DFT results

compound; symmetry; case; functional; remark; surface energy [J/m²]
Ga4NP2As; Cm; (010) surface, 9.3 Å film; DFT (LDA); doubtful: it includes the strain energy of another functional's geometry; 0.78
PdNiF6; R-3; (10-10) surface, 5.7 Å film; DFT-r2SCAN; -; 1.16